Simulation summary

wurtzite GaN [P63mc], As on N's site next to a vacancy of Ga, charge -2, spin 1/2, about Cs symmetry, nucleus: Ga with 3 N at 1.95 to 1.97 Å and 1 As at 2.36 Å, 2.36 Å from the atom with the most spin, mean of 2 alike | DD-PBE0 on HSE06 geometries (remark: the isotropic part lacks core polarization) | A_iso(⁶⁹Ga) 85.8 MHz | anisotropic part (A∥ − a_iso)/2 of the ⁶⁹Ga hyperfine interaction 11.9 MHz
β-Ga2O3 [C2/m], N on O's site next to a vacancy of O, charge +2, spin 1/2, on the O site with 4 Ga at a mean 2.01 Å and the O site with 3 Ga at a mean 1.87 Å, about C1 symmetry, nucleus: Ga with 4 O at 1.83 to 1.87 Å, 3.33 Å from the atom with the most spin | PBEsol on HSE06 geometries (remark: the isotropic part lacks core polarization) | A_iso(⁶⁹Ga) -10.0 MHz | anisotropic part (A∥ − a_iso)/2 of the ⁶⁹Ga hyperfine interaction 0.45 MHz
InGaZnO4 [P2/m], Si(Ga)-V(Zn) pair, Ga and Zn ordered in rows, charge 0, spin 1/2, about C1 symmetry, nucleus: Ga with 4 O at 1.83 to 1.88 Å, 2.45 Å from the atom with the most spin | HSE06 (remark: this charge is never the stable one; the isotropic part lacks core polarization) | A_iso(⁶⁹Ga) -51.2 MHz | anisotropic part (A∥ − a_iso)/2 of the ⁶⁹Ga hyperfine interaction 0.94 MHz